{"compound": "CdPbBi2", "space_group": "I-42d", "method": "WC", "remark": "doubtful: it includes the strain energy of another functional's geometry", "E_f [eV per atom]": 0.19}
{"compound": "Mg2AgZn2Hg", "space_group": "C2/m", "method": "DFT-HSE06", "E_f [eV per atom]": -0.13}
{"compound": "SnPtS3Te", "space_group": "P3m1", "method": "rVV10", "E_f [eV per atom]": -0.30}
{"compound": "AlB3P2Sb2", "space_group": "Cmm2", "method": "DFT-PBEsol", "E_f [eV per atom]": 0.20}
{"compound": "LuYO3", "space_group": "P21/m", "method": "r2SCAN+D3(BJ)", "E_f [eV per atom]": -3.69}
{"compound": "Li2CaOTe", "space_group": "P4/mmm", "method": "r2SCAN+D4", "E_f [eV per atom]": -1.93}
{"compound": "SrAg2Al", "space_group": "R-3m", "method": "optB88-vdW", "E_f [eV per atom]": -0.29}
{"compound": "ordered Hf0.25Zr0.75I2", "space_group": "R3m", "method": "r2SCAN+D3(BJ)", "E_f [eV per atom]": -1.21}
{"compound": "Ga3NO3", "space_group": "R-3m", "method": "DFT (LDA)", "remark": "doubtful: it includes the strain energy of another functional's geometry", "E_f [eV per atom]": -1.83}
{"compound": "Sn7C", "space_group": "Cm", "method": "DFT-PBEsol", "E_f [eV per atom]": 0.42}
{"compound": "Sn2HfSiO8", "space_group": "Cmm2", "method": "DFT-r2SCAN", "E_f [eV per atom]": -2.50}
{"compound": "GaAl4N2P3", "space_group": "I-4m2", "method": "SG4", "E_f [eV per atom]": -0.58}
{"compound": "Cd2Si2P3Sb", "space_group": "C2", "method": "r2SCAN+D3(BJ)-ATM", "remark": "doubtful: it includes the strain energy of another functional's geometry", "E_f [eV per atom]": -0.17}
{"compound": "MgHgZnSe3", "space_group": "Pmm2", "method": "DFT (LDA)", "remark": "doubtful: it includes the strain energy of another functional's geometry", "E_f [eV per atom]": -0.66}
{"compound": "BaInGa2Ge", "space_group": "Imm2", "method": "AM05", "E_f [eV per atom]": -0.39}
{"compound": "V3RuN", "space_group": "Pm-3m", "method": "DFT-PBEsol", "E_f [eV per atom]": -0.65}
{"compound": "BaSnV2O8", "space_group": "P-3m1", "method": "BEEF-vdW", "E_f [eV per atom]": -2.45}
{"compound": "Li2BaCaAs2", "space_group": "P-3m1", "method": "MS1", "E_f [eV per atom]": -1.10}
{"compound": "Ta2Nb3Mn", "space_group": "R-3m", "method": "DFT-r2SCAN", "E_f [eV per atom]": 0.09}
{"compound": "Ir7Sn", "space_group": "Fm-3m", "method": "DFT-PBEsol", "E_f [eV per atom]": 0.03}
{"compound": "In2Si2O7 (indium disilicate)", "space_group": "P21/c", "method": "AM05", "remark": "doubtful: it includes the strain energy of another functional's geometry", "E_f [eV per atom]": -2.25}
{"compound": "YIn2ScN4", "space_group": "Pm", "method": "DFT-r2SCAN", "E_f [eV per atom]": -0.95}
{"compound": "LuCu4Au", "space_group": "F-43m", "method": "mBEEF", "E_f [eV per atom]": -0.39}
{"compound": "Si2Sb2Te5Se", "space_group": "P1", "method": "r2SCAN+D3(BJ)", "E_f [eV per atom]": -0.17}